Relaxed structures from a DFT study of the reaction OH* + H2O2 → OOH* + H2O (surface group's replacement) on hydroxylated β-Ga2O3(010), with 5.8 terminal OH and 5.8 bridging OH per nm²

They can include metastable forms and reference structures, such as a clean host or a free molecule. Learned potentials proposed many of the starting structures, and made any amorphous part.

A slab (Ga48H34O90), relaxed in r2SCAN+rVV10 with the first 64 atoms held:
172
Lattice="11.595 0 0 -2.9132 11.8541 0 0 0 25" pbc="T T F"
H 0.086 2.013 6
H 5.876 2.017 6.003
H 3.481 5.823 6.08
H 9.279 5.826 6.08
H 0.776 6.104 6.14
H 6.575 6.106 6.142
H 3.143 9.469 6.338
H 8.938 9.467 6.337
O 2.661 6.245 6.365
O 8.458 6.245 6.366
O -0.102 5.953 6.536
O 5.697 5.956 6.538
O 2.764 10.25 6.752
O 8.56 10.249 6.75
O -0.211 1.915 6.909
O 5.583 1.913 6.912
H -0.789 7.461 7.335
H 5.008 7.463 7.335
H 4.661 0.448 7.402
H 10.461 0.448 7.402
H -1.98 11.414 7.382
H 3.818 11.414 7.382
H 4.384 3.201 7.571
H 10.173 3.206 7.567
Ga 0.117 4.928 8.009
Ga 5.914 4.929 8.009
Ga 2.827 6.977 7.999
Ga 8.624 6.977 8
O 1.466 0.061 8.066
O 7.263 0.061 8.067
O -1.32 7.886 8.054
O 4.477 7.888 8.054
O 1.3 11.826 8.139
O 7.098 11.827 8.137
O 1.547 3.789 8.156
O 7.344 3.789 8.156
O 4.306 3.982 8.152
O 10.102 3.982 8.155
O 1.374 8.075 8.207
O 7.172 8.075 8.207
Ga 1.709 9.922 8.244
Ga 7.506 9.922 8.243
Ga 1.116 1.959 8.26
Ga 6.912 1.959 8.261
Ga 2.921 4.041 9.534
Ga 8.717 4.042 9.535
Ga 4.236 1.048 9.645
Ga 10.034 1.049 9.644
O 2.686 2.036 9.598
O 8.483 2.036 9.598
O 0.06 5.902 9.586
O 5.857 5.903 9.587
O 2.857 5.961 9.554
O 8.654 5.961 9.555
Ga -0.029 7.827 9.558
Ga 5.768 7.827 9.558
O 0.17 9.835 9.603
O 5.967 9.835 9.604
Ga -1.381 10.825 9.586
Ga 4.416 10.825 9.586
O 2.834 9.941 9.747
O 8.632 9.941 9.747
O 0.026 1.931 9.768
O 5.823 1.93 9.769
O 4.149 3.977 11.047
O 9.947 3.978 11.048
O -1.293 7.88 11.043
O 4.507 7.879 11.042
O 1.542 3.846 11.133
O 7.339 3.846 11.136
Ga -0.035 4.836 11.067
Ga 5.761 4.835 11.066
Ga 2.898 7.003 11.075
Ga 8.697 6.999 11.078
O 1.328 8.013 11.138
O 7.13 8.013 11.138
O 4.398 11.82 11.149
O 10.07 0.047 11.187
O 4.275 0.052 11.194
Ga 1.331 1.867 11.219
Ga 7.125 1.872 11.223
Ga 1.544 9.993 11.207
Ga 7.348 9.991 11.21
O -1.4 11.813 11.157
Ga 2.984 4.045 12.562
Ga 8.784 4.043 12.564
O 0.041 5.899 12.566
O 5.856 5.896 12.564
O 2.817 5.963 12.596
O 8.616 5.96 12.601
Ga -0.127 7.817 12.57
Ga 5.68 7.811 12.567
O 5.888 9.799 12.649
Ga 4.352 1.058 12.748
Ga 10.148 1.061 12.731
O 0.173 1.915 12.742
O 2.777 2.055 12.659
O 8.572 2.062 12.662
O 0.091 9.802 12.653
O 2.703 9.945 12.728
O 8.507 9.941 12.74
Ga -1.478 10.815 12.714
Ga 4.316 10.805 12.688
O 5.965 1.924 12.751
O 4.301 4.002 13.998
O 10.086 4.001 14.005
O 4.401 7.824 14.017
O -1.409 7.85 14.032
Ga 0.079 4.891 14.085
Ga 5.88 4.903 14.09
Ga 2.803 6.965 14.144
Ga 8.601 6.964 14.147
O 1.639 3.915 14.156
O 7.428 3.902 14.186
O 1.236 7.935 14.156
O 7.044 7.945 14.156
Ga 7.246 9.946 14.224
Ga 1.446 9.955 14.228
O 4.365 11.833 14.231
O 4.28 0.03 14.284
O 10.062 0.024 14.252
Ga 1.414 1.897 14.254
Ga 7.201 1.9 14.26
O -1.428 11.823 14.27
Ga 3.212 4.002 15.509
Ga 9.006 3.99 15.521
Ga -0.286 7.849 15.543
O 0.02 1.976 15.631
O 2.781 2.176 15.615
O 8.574 2.152 15.644
O 0.11 5.946 15.606
O 5.918 5.961 15.609
Ga 5.48 7.852 15.552
O 0.063 9.701 15.606
O 5.863 9.691 15.615
O 2.837 9.779 15.58
O 5.845 1.91 15.72
O 2.867 5.888 15.68
O 8.661 5.887 15.681
O 8.55 9.857 15.711
Ga 4.396 10.777 15.735
Ga 4.194 1.017 15.849
Ga 10.018 1.024 15.809
Ga -1.405 10.784 15.81
H -0.036 2.746 16.227
H 5.702 2.747 16.216
H -0.339 5.465 16.339
H 5.47 5.479 16.342
H 3.392 6.402 16.374
H 9.182 6.392 16.371
H 8.017 10.225 16.449
H 2.423 9.62 16.487
O 4.565 4.017 16.838
O 10.327 4.03 16.872
O -1.336 7.507 17.029
O 4.426 7.49 17.025
O 10.24 0.014 17.292
H 6.921 0.625 17.299
O 4.455 11.624 17.349
O 4.144 0.227 17.473
H -1.617 8.272 17.537
O -1.376 11.522 17.452
H 4.105 8.203 17.601
H 0.668 0.014 17.699
H 3.192 0.164 17.716
H 6.455 11.695 17.68
H 4.286 3.933 17.754
H 10.034 4.035 17.786
H 1.674 10.586 17.944
O 1.961 9.62 17.979
H 3.666 10.461 18.33
O 3.233 9.643 18.691

A slab (Ga48H34O90), relaxed in r2SCAN+rVV10 with the first 64 atoms held:
172
Lattice="11.595 0 0 -2.9132 11.8541 0 0 0 25" pbc="T T F"
H 0.086 2.013 6
H 5.876 2.017 6.003
H 3.481 5.823 6.08
H 9.279 5.826 6.08
H 0.776 6.104 6.14
H 6.575 6.106 6.142
H 3.143 9.469 6.338
H 8.938 9.467 6.337
O 2.661 6.245 6.365
O 8.458 6.245 6.366
O -0.102 5.953 6.536
O 5.697 5.956 6.538
O 2.764 10.25 6.752
O 8.56 10.249 6.75
O -0.211 1.915 6.909
O 5.583 1.913 6.912
H -0.789 7.461 7.335
H 5.008 7.463 7.335
H 4.661 0.448 7.402
H 10.461 0.448 7.402
H -1.98 11.414 7.382
H 3.818 11.414 7.382
H 4.384 3.201 7.571
H 10.173 3.206 7.567
Ga 0.117 4.928 8.009
Ga 5.914 4.929 8.009
Ga 2.827 6.977 7.999
Ga 8.624 6.977 8
O 1.466 0.061 8.066
O 7.263 0.061 8.067
O -1.32 7.886 8.054
O 4.477 7.888 8.054
O 1.3 11.826 8.139
O 7.098 11.827 8.137
O 1.547 3.789 8.156
O 7.344 3.789 8.156
O 4.306 3.982 8.152
O 10.102 3.982 8.155
O 1.374 8.075 8.207
O 7.172 8.075 8.207
Ga 1.709 9.922 8.244
Ga 7.506 9.922 8.243
Ga 1.116 1.959 8.26
Ga 6.912 1.959 8.261
Ga 2.921 4.041 9.534
Ga 8.717 4.042 9.535
Ga 4.236 1.048 9.645
Ga 10.034 1.049 9.644
O 2.686 2.036 9.598
O 8.483 2.036 9.598
O 0.06 5.902 9.586
O 5.857 5.903 9.587
O 2.857 5.961 9.554
O 8.654 5.961 9.555
Ga -0.029 7.827 9.558
Ga 5.768 7.827 9.558
O 0.17 9.835 9.603
O 5.967 9.835 9.604
Ga -1.381 10.825 9.586
Ga 4.416 10.825 9.586
O 2.834 9.941 9.747
O 8.632 9.941 9.747
O 0.026 1.931 9.768
O 5.823 1.93 9.769
O 4.15 3.978 11.047
O 9.945 3.981 11.048
O -1.291 7.879 11.039
O 4.506 7.883 11.047
O 1.542 3.845 11.131
O 7.338 3.85 11.133
Ga -0.036 4.834 11.066
Ga 5.761 4.84 11.071
Ga 2.9 7.002 11.073
Ga 8.694 7.006 11.073
O 1.333 8.013 11.137
O 7.124 8.016 11.142
O 4.277 0.046 11.188
O 10.068 0.048 11.189
Ga 1.33 1.866 11.218
Ga 7.128 1.87 11.219
Ga 1.549 9.991 11.212
Ga 7.345 9.992 11.208
O -1.4 11.812 11.156
O 4.395 11.813 11.157
Ga 2.982 4.042 12.559
Ga 8.777 4.051 12.561
O 0.06 5.897 12.563
O 5.839 5.902 12.575
O 2.827 5.962 12.594
O 8.607 5.969 12.596
Ga -0.118 7.811 12.562
Ga 5.667 7.818 12.581
O 0.092 9.796 12.647
Ga 4.352 1.064 12.73
Ga 10.146 1.062 12.737
O 0.168 1.918 12.737
O 5.968 1.923 12.74
O 2.774 2.057 12.656
O 8.572 2.061 12.657
O 5.886 9.804 12.661
O 2.709 9.936 12.747
O 8.5 9.94 12.734
Ga -1.479 10.805 12.708
Ga 4.316 10.814 12.712
O 4.287 3.995 14.001
O 10.086 4.012 13.996
O -1.393 7.825 14.012
Ga 0.078 4.897 14.088
Ga 5.869 4.893 14.093
Ga 2.815 6.96 14.139
Ga 8.6 6.977 14.139
O 4.402 7.848 14.055
O 1.629 3.903 14.161
O 7.428 3.916 14.164
O 1.257 7.943 14.163
O 7.028 7.941 14.169
Ga 1.444 9.951 14.228
Ga 7.234 9.966 14.223
O 4.27 0.028 14.25
O 10.067 0.031 14.266
Ga 1.4 1.892 14.251
Ga 7.205 1.904 14.252
O -1.436 11.824 14.258
O 4.358 11.833 14.261
Ga 3.191 3.984 15.505
Ga 9.005 3.995 15.511
Ga -0.297 7.855 15.534
O 0.014 1.965 15.631
O 5.81 1.963 15.641
O 2.767 2.155 15.632
O 8.571 2.168 15.62
O 5.859 5.914 15.643
O 0.1 5.952 15.609
Ga 5.541 7.835 15.578
O 0.062 9.699 15.585
O 5.834 9.725 15.62
O 8.633 9.78 15.586
O 2.839 5.87 15.664
O 8.643 5.888 15.666
Ga 4.2 1.024 15.811
Ga 10.002 1.024 15.833
O 2.736 9.891 15.759
Ga -1.399 10.795 15.795
Ga 4.372 10.829 15.811
H -0.033 2.736 16.225
H 5.765 2.731 16.237
H 5.376 5.401 16.339
H -0.36 5.474 16.339
H 3.37 6.383 16.346
H 9.129 6.39 16.377
H 8.246 9.611 16.469
H 2.187 10.321 16.459
O 4.492 4.034 16.886
O 10.319 4.044 16.868
O -1.332 7.528 17.035
O 4.306 7.565 17.001
H 3.717 8.318 17.132
H 6.612 9.709 17.285
O 1.483 11.848 17.282
O 10.142 0.114 17.374
O 6.927 7.827 17.383
O -1.321 11.472 17.453
O 4.497 11.545 17.457
H -1.597 8.284 17.566
H 6.558 0.041 17.749
H 0.609 11.691 17.681
H -2.175 11.833 17.731
H 9.254 0.071 17.771
H 4.169 3.968 17.788
H 10.016 3.988 17.777
H 6.143 7.599 17.923
O 7.221 9.171 17.855

A slab (Ga48H34O90), relaxed in r2SCAN+rVV10 with the first 64 atoms held:
172
Lattice="11.595 0 0 -2.9132 11.8541 0 0 0 25" pbc="T T F"
H 0.086 2.013 6
H 5.876 2.017 6.003
H 3.481 5.823 6.08
H 9.279 5.826 6.08
H 0.776 6.104 6.14
H 6.575 6.106 6.142
H 3.143 9.469 6.338
H 8.938 9.467 6.337
O 2.661 6.245 6.365
O 8.458 6.245 6.366
O -0.102 5.953 6.536
O 5.697 5.956 6.538
O 2.764 10.25 6.752
O 8.56 10.249 6.75
O -0.211 1.915 6.909
O 5.583 1.913 6.912
H -0.789 7.461 7.335
H 5.008 7.463 7.335
H 4.661 0.448 7.402
H 10.461 0.448 7.402
H -1.98 11.414 7.382
H 3.818 11.414 7.382
H 4.384 3.201 7.571
H 10.173 3.206 7.567
Ga 0.117 4.928 8.009
Ga 5.914 4.929 8.009
Ga 2.827 6.977 7.999
Ga 8.624 6.977 8
O 1.466 0.061 8.066
O 7.263 0.061 8.067
O -1.32 7.886 8.054
O 4.477 7.888 8.054
O 1.3 11.826 8.139
O 7.098 11.827 8.137
O 1.547 3.789 8.156
O 7.344 3.789 8.156
O 4.306 3.982 8.152
O 10.102 3.982 8.155
O 1.374 8.075 8.207
O 7.172 8.075 8.207
Ga 1.709 9.922 8.244
Ga 7.506 9.922 8.243
Ga 1.116 1.959 8.26
Ga 6.912 1.959 8.261
Ga 2.921 4.041 9.534
Ga 8.717 4.042 9.535
Ga 4.236 1.048 9.645
Ga 10.034 1.049 9.644
O 2.686 2.036 9.598
O 8.483 2.036 9.598
O 0.06 5.902 9.586
O 5.857 5.903 9.587
O 2.857 5.961 9.554
O 8.654 5.961 9.555
Ga -0.029 7.827 9.558
Ga 5.768 7.827 9.558
O 0.17 9.835 9.603
O 5.967 9.835 9.604
Ga -1.381 10.825 9.586
Ga 4.416 10.825 9.586
O 2.834 9.941 9.747
O 8.632 9.941 9.747
O 0.026 1.931 9.768
O 5.823 1.93 9.769
O 9.947 3.98 11.049
O -1.293 7.885 11.038
O 4.508 7.876 11.043
O 7.34 3.848 11.131
O 1.541 3.852 11.133
O 4.149 3.982 11.055
Ga -0.036 4.841 11.071
Ga 5.763 4.841 11.075
Ga 2.897 7.006 11.066
Ga 8.698 7.003 11.073
O 1.33 8.017 11.139
O 7.128 8.009 11.14
O 4.275 0.046 11.184
O 10.073 0.047 11.187
Ga 1.329 1.873 11.218
Ga 7.129 1.868 11.216
Ga 1.548 9.991 11.213
Ga 7.346 9.99 11.214
O -1.402 11.817 11.155
O 4.393 11.811 11.16
Ga 2.982 4.049 12.571
Ga 8.78 4.046 12.563
O 0.043 5.91 12.57
O 5.844 5.886 12.59
O 2.811 5.966 12.584
O 8.616 5.964 12.591
Ga -0.131 7.827 12.566
Ga 5.678 7.806 12.568
O 0.088 9.808 12.647
O 5.894 9.791 12.646
Ga 4.35 1.071 12.717
Ga 10.154 1.061 12.732
O 0.172 1.926 12.739
O 5.966 1.931 12.738
O 2.775 2.068 12.654
O 8.574 2.055 12.654
O 8.505 9.938 12.746
Ga -1.482 10.819 12.712
Ga 4.325 10.799 12.712
O 2.705 9.94 12.75
O 4.267 4.017 14.038
O 10.083 4.007 14.006
O 4.387 7.848 14.018
O -1.417 7.853 14.023
Ga 0.068 4.903 14.091
Ga 5.874 4.859 14.109
Ga 2.793 6.979 14.113
Ga 8.6 6.952 14.141
O 4.262 0.043 14.241
Ga 7.222 1.885 14.236
O 1.626 3.928 14.172
O 7.447 3.907 14.159
O 7.041 7.932 14.171
O 1.238 7.962 14.158
Ga 1.44 9.97 14.232
Ga 7.243 9.955 14.236
O 10.067 0.03 14.252
Ga 1.408 1.907 14.254
O -1.436 11.835 14.261
O 4.373 11.817 14.257
Ga 3.166 4.028 15.545
Ga 8.998 3.983 15.523
Ga 5.503 7.844 15.528
Ga -0.304 7.86 15.535
O 0.021 1.986 15.632
O 5.835 2.007 15.601
O 8.579 2.146 15.634
O 2.782 2.185 15.608
O 5.885 5.925 15.631
O 0.091 5.959 15.615
O 0.052 9.708 15.593
O 5.835 9.689 15.578
O 2.826 5.942 15.659
O 8.646 5.883 15.678
O 8.544 9.888 15.737
Ga 10.023 1.02 15.823
Ga 4.225 1.078 15.77
O 2.746 9.931 15.754
Ga -1.407 10.804 15.803
Ga 4.409 10.823 15.822
H -0.047 2.764 16.217
H -0.367 5.479 16.344
H 3.359 6.462 16.331
H 5.41 5.48 16.364
H 9.17 6.389 16.366
H 6.189 2.254 16.498
H 2.208 10.28 16.492
H 8.02 10.334 16.451
O 10.317 4.04 16.873
O -1.361 7.531 17.021
O 4.447 7.515 17.024
O 4.211 4.156 17.116
O 4.35 0.151 17.326
O 7.399 11.833 17.269
H -1.741 8.308 17.44
O -1.229 11.537 17.436
H 4.118 8.298 17.475
O 4.722 11.483 17.459
H 6.519 11.631 17.647
H 0.519 11.846 17.641
H 0.862 0.092 17.734
H 10.007 3.975 17.781
H 3.804 4.745 17.759
H 7.054 0.281 17.879
H 5.396 3.21 18.013
O 6.248 2.71 18.067
H 5.263 1.065 18.374
O 5.955 1.558 18.903

A slab (Ga48H34O90), relaxed in r2SCAN+rVV10 with the first 64 atoms held:
172
Lattice="11.595 0 0 -2.9132 11.8541 0 0 0 25" pbc="T T F"
H 0.086 2.013 6
H 5.876 2.017 6.003
H 3.481 5.823 6.08
H 9.279 5.826 6.08
H 0.776 6.104 6.14
H 6.575 6.106 6.142
H 3.143 9.469 6.338
H 8.938 9.467 6.337
O 2.661 6.245 6.366
O 8.458 6.245 6.366
O -0.102 5.953 6.536
O 5.697 5.956 6.538
O 2.764 10.25 6.752
O 8.56 10.249 6.75
O -0.211 1.915 6.909
O 5.583 1.913 6.912
H -0.789 7.461 7.334
H 5.008 7.463 7.335
H 4.661 0.448 7.402
H 10.461 0.448 7.402
H -1.98 11.414 7.382
H 3.818 11.414 7.382
H 4.384 3.201 7.571
H 10.173 3.206 7.567
Ga 0.117 4.928 8.009
Ga 5.914 4.929 8.009
Ga 2.827 6.977 7.999
Ga 8.624 6.977 8
O 1.466 0.061 8.066
O 7.262 0.062 8.067
O -1.32 7.886 8.054
O 4.476 7.888 8.054
O 1.3 11.826 8.138
O 7.098 11.827 8.137
O 1.547 3.789 8.156
O 7.344 3.789 8.156
O 4.306 3.982 8.152
O 10.102 3.982 8.155
O 1.374 8.075 8.206
O 7.172 8.075 8.206
Ga 1.709 9.922 8.244
Ga 7.506 9.922 8.244
Ga 1.116 1.959 8.26
Ga 6.912 1.959 8.261
Ga 2.921 4.041 9.534
Ga 8.717 4.042 9.535
Ga 4.236 1.048 9.644
Ga 10.034 1.049 9.644
O 2.686 2.036 9.598
O 8.483 2.036 9.598
O 0.06 5.902 9.586
O 5.857 5.903 9.587
O 2.857 5.961 9.554
O 8.654 5.961 9.554
Ga -0.03 7.827 9.558
Ga 5.768 7.827 9.558
O 0.17 9.834 9.603
O 5.967 9.835 9.604
Ga -1.381 10.825 9.586
Ga 4.416 10.825 9.586
O 2.834 9.941 9.747
O 8.632 9.941 9.747
O 0.026 1.931 9.768
O 5.823 1.93 9.769
O 9.95 3.979 11.046
O -1.289 7.88 11.047
O 4.507 7.876 11.049
O 7.34 3.849 11.126
O 1.541 3.855 11.136
O 4.149 3.984 11.051
Ga -0.037 4.846 11.078
Ga 5.763 4.84 11.072
Ga 2.898 7.002 11.074
Ga 8.696 7.009 11.065
O 1.331 8.012 11.141
O 7.126 8.012 11.139
O 4.272 0.046 11.187
O 10.073 0.046 11.186
Ga 1.327 1.874 11.219
Ga 7.128 1.867 11.216
Ga 1.547 9.99 11.211
Ga 7.345 9.989 11.208
O -1.4 11.817 11.156
O 4.394 11.811 11.156
O 8.572 2.056 12.646
Ga 8.777 4.04 12.553
Ga 2.981 4.054 12.564
O 0.049 5.907 12.584
O 5.853 5.895 12.578
O 2.818 5.97 12.601
O 8.624 5.961 12.578
Ga -0.119 7.822 12.575
Ga 5.667 7.811 12.582
O 0.091 9.799 12.644
O 5.886 9.796 12.642
Ga 4.344 1.072 12.724
Ga 10.149 1.067 12.729
O 0.168 1.928 12.737
O 5.961 1.923 12.729
O 2.769 2.073 12.663
O 2.71 9.926 12.746
O 8.506 9.936 12.735
Ga -1.479 10.814 12.71
Ga 4.318 10.808 12.709
O 4.28 4.018 14.012
O 10.086 4.01 13.995
O -1.401 7.848 14.047
O 7.415 3.873 14.144
Ga 0.065 4.921 14.12
Ga 5.879 4.889 14.1
Ga 2.819 6.968 14.149
Ga 8.605 6.972 14.108
O 4.418 7.823 14.065
O 4.268 0.039 14.242
O 10.061 0.033 14.247
Ga 7.191 1.885 14.245
O 1.618 3.928 14.188
O 1.252 7.94 14.181
O 7.045 7.936 14.159
Ga 1.45 9.964 14.228
Ga 7.227 9.965 14.211
Ga 1.392 1.905 14.256
O -1.445 11.836 14.259
O 4.346 11.825 14.254
Ga 8.997 3.945 15.493
Ga 3.186 3.997 15.517
O 0.004 1.969 15.633
O 5.805 1.963 15.642
O 8.567 2.13 15.62
O 2.763 2.164 15.634
O 8.658 5.831 15.576
Ga 5.577 7.844 15.584
Ga -0.294 7.877 15.558
O 0.054 9.731 15.552
O 5.834 9.717 15.56
O 2.835 5.892 15.691
O 5.911 5.914 15.654
O 0.032 5.975 15.66
O 8.563 9.842 15.653
Ga 4.194 1.026 15.807
Ga 10.006 0.997 15.829
O 2.738 9.898 15.76
Ga -1.42 10.796 15.793
Ga 4.392 10.809 15.806
H -0.055 2.743 16.223
H 5.753 2.74 16.227
H 5.41 5.422 16.351
H -0.466 5.497 16.366
H 8.315 6.209 16.429
H 3.389 6.386 16.363
H 8.042 10.024 16.456
H 2.197 10.341 16.46
O 4.498 4.044 16.884
O 10.274 4.032 16.882
O 4.411 7.578 17.042
O -1.139 7.879 17.232
H 3.837 8.336 17.196
O 10.245 0.044 17.334
O 1.482 11.85 17.277
O 7.116 8.054 17.368
O 4.554 11.541 17.44
O -1.291 11.436 17.469
H 8.994 7.535 17.609
H 6.648 0.111 17.722
H -0.92 8.695 17.698
H 0.604 11.691 17.668
H 6.456 11.724 17.721
H 9.963 3.873 17.777
H 4.186 3.988 17.791
O 8.097 7.062 17.787
H -2.135 11.808 17.761
H 6.403 7.9 18.012

A slab (Ga48H32O88), relaxed in r2SCAN+rVV10 with the first 64 atoms held:
168
Lattice="11.595 0 0 -2.9132 11.8541 0 0 0 25" pbc="T T F"
H 0.086 2.013 6
H 5.876 2.017 6.003
H 3.481 5.823 6.08
H 9.279 5.826 6.08
H 0.776 6.104 6.14
H 6.575 6.106 6.142
H 3.143 9.469 6.338
H 8.938 9.467 6.337
O 2.661 6.245 6.366
O 8.458 6.245 6.366
O -0.102 5.953 6.536
O 5.697 5.956 6.538
O 2.764 10.25 6.752
O 8.56 10.249 6.75
O -0.211 1.915 6.909
O 5.583 1.913 6.912
H -0.789 7.461 7.334
H 5.008 7.463 7.335
H 4.661 0.448 7.402
H 10.461 0.448 7.402
H -1.98 11.414 7.382
H 3.818 11.414 7.382
H 4.384 3.201 7.571
H 10.173 3.206 7.567
Ga 0.117 4.928 8.009
Ga 5.914 4.929 8.009
Ga 2.827 6.977 7.999
Ga 8.624 6.977 8
O 1.466 0.061 8.066
O 7.262 0.062 8.067
O -1.32 7.886 8.054
O 4.476 7.888 8.054
O 1.3 11.826 8.138
O 7.098 11.827 8.137
O 1.547 3.789 8.156
O 7.344 3.789 8.156
O 4.306 3.982 8.152
O 10.102 3.982 8.155
O 1.374 8.075 8.206
O 7.172 8.075 8.206
Ga 1.709 9.922 8.244
Ga 7.506 9.922 8.244
Ga 1.116 1.959 8.26
Ga 6.912 1.959 8.261
Ga 2.921 4.041 9.534
Ga 8.717 4.042 9.535
Ga 4.236 1.048 9.644
Ga 10.034 1.049 9.644
O 2.686 2.036 9.598
O 8.483 2.036 9.598
O 0.06 5.902 9.586
O 5.857 5.903 9.587
O 2.857 5.961 9.554
O 8.654 5.961 9.554
Ga -0.03 7.827 9.558
Ga 5.768 7.827 9.558
O 0.17 9.834 9.603
O 5.967 9.835 9.604
Ga -1.381 10.825 9.586
Ga 4.416 10.825 9.586
O 2.834 9.941 9.747
O 8.632 9.941 9.747
O 0.026 1.931 9.768
O 5.823 1.93 9.769
O 4.151 3.981 11.047
O -1.291 7.877 11.042
O 4.505 7.881 11.039
O 7.341 3.848 11.136
O 1.541 3.851 11.132
O 9.949 3.982 11.051
Ga -0.036 4.848 11.081
Ga 5.765 4.838 11.07
Ga 2.899 7.004 11.072
Ga 8.695 7.001 11.072
O 1.331 8.012 11.142
O 7.127 8.012 11.138
O 4.274 0.047 11.188
O 10.074 0.046 11.185
Ga 1.329 1.874 11.215
Ga 7.126 1.871 11.222
Ga 1.551 9.99 11.215
Ga 7.343 9.989 11.209
O -1.402 11.818 11.151
O 4.395 11.815 11.157
Ga 8.791 4.042 12.573
Ga 2.983 4.051 12.56
O 0.047 5.897 12.594
O 5.845 5.9 12.572
O 2.815 5.966 12.593
O 8.614 5.959 12.591
Ga -0.125 7.813 12.57
Ga 5.668 7.817 12.566
O 0.095 9.797 12.646
O 5.885 9.803 12.644
Ga 4.357 1.066 12.73
Ga 10.148 1.061 12.725
O 0.165 1.932 12.743
O 5.974 1.92 12.749
O 2.776 2.062 12.65
O 8.575 2.058 12.656
O 8.503 9.936 12.74
Ga -1.477 10.801 12.693
Ga 4.316 10.816 12.714
O 2.705 9.942 12.751
O 4.29 4.004 14.001
O 10.09 3.986 14.015
O -1.417 7.868 14.013
O 4.376 7.852 14.018
Ga 0.072 4.888 14.128
Ga 5.881 4.885 14.09
Ga 2.793 6.963 14.138
Ga 8.596 6.973 14.125
O 10.076 0.031 14.247
Ga 1.417 1.903 14.226
O 1.638 3.913 14.161
O 7.435 3.9 14.182
O 1.237 7.95 14.179
O 7.034 7.952 14.151
Ga 1.438 9.96 14.237
Ga 7.233 9.954 14.221
O -1.417 11.826 14.229
O 4.273 0.035 14.252
Ga 7.228 1.898 14.262
O 4.369 11.829 14.265
Ga 3.197 3.998 15.51
Ga 9.008 4.012 15.549
Ga -0.319 7.848 15.541
Ga 5.491 7.849 15.529
O 2.783 2.16 15.618
O 8.627 2.16 15.625
O 0.074 5.948 15.648
O 8.628 5.91 15.644
O 5.889 5.954 15.604
O 0.031 9.707 15.602
O 5.839 9.695 15.584
O 0.103 1.956 15.735
O 5.844 1.956 15.662
O 2.844 5.89 15.674
O 2.735 9.906 15.747
O 8.533 9.89 15.745
Ga 4.222 1.035 15.809
Ga 10.051 1.03 15.807
Ga -1.417 10.808 15.773
Ga 4.394 10.803 15.809
H 5.774 2.743 16.234
H 5.441 5.467 16.335
H 0.67 1.588 16.446
H -0.429 5.463 16.362
H 3.372 6.399 16.358
H 9.137 6.397 16.354
H 7.983 10.322 16.444
H 2.2 10.31 16.47
O 4.521 4.033 16.86
O 10.094 4.292 17.019
O 4.43 7.521 17.016
O -1.404 7.568 17.011
O 4.393 0.003 17.281
H -1.861 8.349 17.334
O -1.411 11.827 17.28
O 7.322 11.844 17.282
H 10.506 3.503 17.379
H 4.056 8.299 17.439
O 4.586 11.525 17.445
H 6.714 0.152 17.731
H -2.256 11.731 17.746
H 0.612 11.733 17.695
H 6.432 11.702 17.66
H 4.227 4.035 17.774
